Calculated properties

compound	space group	functional	remark	highest zone-center phonon frequency [cm⁻¹]
orthorhombic GeTi3O8	Cmmm	DFT-PBEsol	without LO-TO splitting	795
Rb2WF4Cl2	P4/mmm	PET-MAD-S 1.6 (machine-learned potential)	doubtful: it relaxed to a cell whose proportions differ from the given one's by over 8%; without LO-TO splitting	588
K6PAs	P-6m2	PET-OMat-S (machine-learned potential)	without LO-TO splitting	147
monoclinic Sr2SiN2Cl2	C2/m	SevenNet-0 (machine-learned potential)	without LO-TO splitting	1057